DFT results

rutile MgF2 (P4_2/mnm), point defect Br_F by HSE06 hybrid DFT => r_min(Br–Mg), charge state q = +1 2.39 Å, displacement of Br from the lattice site in charge state +1 0.11 Å